Calculated properties

Q: What does DFT (r2SCAN) give for Al2MoW2Si4 in #21?
A: The magnetic moment is 0.00 Bohr magnetons per atom.